Computed values

crystal, symmetry, system, method, remark, result
monoclinic HfO2, P21/c, "Si on Hf's site next to interstitial Cu, charge +3, C1 symmetry", r²SCAN, -, smallest bond length r(Si–O) at the defect centre 1.656 Å; total spin magnetic moment 0 μB
H2O on amorphous InGaZnO4 with 6.9 OH/nm², -, "intact molecule, surface coverage 0.86 nm^-2", ωB97M-V//r2SCAN+rVV10, "not checked against measurements; one small patch, and a learned potential made the glass; the surface is metastable, as it has a lower form", "adsorption energy, defined as E(adsorbate/surface) − E(surface) − E(free adsorbate) -0.98 eV"
α-cristobalite SiO2(101) with 4.9 single silanols per nm², -, "reaction O-Hf(NEtMe)3* + H2O + H2O → O-Hf(NEtMe)2(OH)* + HNEtMe + H2O (co-reactant's ligand exchange; following O-H* + Hf(NEtMe)4 → O-Hf(NEtMe)3* + HNEtMe; the grafted Hf is bonded to one O and one OH of the surface), 1.63 nm² cell", HSE06-D3(BJ)//r2SCAN+rVV10, not checked against measurements, "E_ads of both co-adsorbed molecules before reaction (negative if bound) -1.25 eV; energy of the separated products relative to the separated reactants -0.35 eV; overall reaction energy at the best site found, separated reactants to separated products -0.59 eV; ΔE_rxn from the separated reactants to the adsorbed products, prior to desorption -1.42 eV; energy cost of releasing both volatile products from the surface into the gas phase 1.07 eV"
sulfur impurity at the CSL Σ5 (210)[001] symmetric tilt boundary in fcc silver, -, "Ag-site substitution at the site of greatest compression, GB area per solute 0.75 nm²", r²SCAN, this method missed its lab check, "ΔE_seg (bulk Ag substitutional reference, negative = exothermic segregation) -0.42 eV"